| Compound | Space group | Case | Functional | Remark | Result |
|---|---|---|---|---|---|
| vanadium titanium germanide (VTiGe₂) | Immm | - | PBE | - | cell volume per atom 15 Å³/atom |
| anti-CdCl2-type Cs₂O | - | fluorine dopant on an oxygen site, biaxial ε_∥ = +2% on (0001), 14.3% F | LDA | doubtful: it relaxed to a cell whose proportions differ from the given one's by over 8% | M_tot per cell 0.750 μ_B; max. atomic spin moment m_s 0.068 μ_B |
| PdNiAl3 | P3m1 | - | PBE | doubtful: it includes the strain energy of another functional's geometry | formation energy from the elements -0.6 eV per atom |
| rock-salt MgSe | Fm-3m | (001) surface, 16.3 Å film | r2SCAN | - | ionization potential (IP) 5.5 eV |
| AgCu3O2 | R-3m | (0001) surface, 6.2 Å film | MACE-MPA-0 (machine-learned potential) | - | surface formation energy 0.3 J m-2 |
| La₃Sc intermetallic | Imm2 | (100) surface, thickness t = 7.2 Å | PBEsol | - | vacuum work function 2.9 eV |
| ordered Mg₀.₅Zn₀.₅Se | P3m1 | (11-20) surface, thickness t = 8.3 Å | PBE | - | surface formation energy 0.3 J m-2 |
| Cu₃PSe₄ | Pmn2₁ | neutral phosphorus vacancy defect, 32-atom cell, μ_i = μ_i(pure element) | PBE | doubtful: it includes the strain energy of another functional's geometry | defect formation energy 1.3 eV |